- AlN(0001), with three F for every four top Al atoms, surface Al atom (bonded to 3 N; 1.8 Å below the adsorbate-free surface's top heavy atom) beside intact adsorbed EtSH, coverage 1.00 per nm²: r²SCAN+rVV10 (remark: the slab has an unscreened polarization field; a bond of the surface opens) shortest Al-N bond distance 1.85 Å, longest Al–N bond length 1.86 Å